compound & symmetry & functional & remark & formation energy per atom [eV per atom] \\
\hline
titanium zirconium silicide TiZrSi$_{4}$ & F222, no. 22 & DFT-PBEsol & - & -0.6 \\
intermetallic AgNi & P3m1, no. 156 & vdW-DF-cx & doubtful: it includes the strain energy of another functional's geometry & 0.2 \\
hafnium zirconium titanium sulfide HfZrTi$_{2}$S$_{8}$ & Pmm2, no. 25 & MACE-MPA-0 (machine-learned potential) & - & -1.3 \\
Sr$_{6}$CN$_{2}$Te & P4/mmm, no. 123 & PET-OMAD-S (machine-learned potential) & - & -0.4 \\
intermetallic NiAlCo & P3m1, no. 156 & DFT-PBEsol & - & -0.1 \\
cesium rubidium bromide CsRbBr$_{2}$ & P4/mmm, no. 123 & SevenNet-l3i5+D3(BJ) (machine-learned potential) & - & -2.0 \\
Cd6S3Se2Te & Cm & PET-OMat-S (machine-learned potential) & - & -0.6 \\
Cs$_{2}$MnP$_{2}$O$_{7}$ & Cc, no. 9 & PBE+U & - & -2.6 \\